First-principles data

hybrid DFT (HSE06) run on baddeleyite-type HfO₂, (N_O–Liᵢ) defect complex, charge -1, spin 1/2, on the O site with 4 Hf at a mean 2.20 Å, about C1 symmetry, nucleus: O with 4 Hf at 2.10 to 2.27 Å, 2.22 Å from the atom with the most spin (remark: this charge is never the stable one) finished: ¹⁷O A-tensor eigenvalue of smallest magnitude = -1.64 MHz, ¹⁷O principal hyperfine coupling constant (middle by magnitude) = -2.63 MHz, largest-magnitude principal value of the ¹⁷O hyperfine tensor = -25.5 MHz, core contribution to the ¹⁷O Fermi contact term = 5.06 MHz
hybrid DFT (HSE06) run on HfZrO₄ (Pc, monoclinic), (N_O–Sc_Hf) defect complex, polar orthorhombic phase, Hf and Zr in alternate (001) planes, charge +1, spin 1/2, on the O site with 2 Hf and 1 Zr at a mean 2.11 Å, about C1 symmetry, nucleus: O with 2 Zr at 2.04 to 2.15 Å and 1 Hf at 2.09 Å, 2.58 Å from the atom with the most spin finished: ¹⁷O A-tensor eigenvalue of smallest magnitude = -4.01 MHz, ¹⁷O principal hyperfine coupling constant (middle by magnitude) = -4.34 MHz, largest-magnitude principal value of the ¹⁷O hyperfine tensor = -19.0 MHz, core contribution to the ¹⁷O Fermi contact term = 3.89 MHz
hybrid DFT (HSE06) run on alpha-Al2O3 (R-3c), Ga on Al's site next to Mg on Al's site, charge 0, spin 1/2, about C1 symmetry, nucleus: O with 3 Al at 1.87 to 2.01 Å and 1 Ga at 1.89 Å, 2.85 Å from the atom with the most spin finished: ¹⁷O A-tensor eigenvalue of smallest magnitude = 4.18 MHz, ¹⁷O principal hyperfine coupling constant (middle by magnitude) = 4.37 MHz, largest-magnitude principal value of the ¹⁷O hyperfine tensor = -9.20 MHz, core contribution to the ¹⁷O Fermi contact term = 3.50 MHz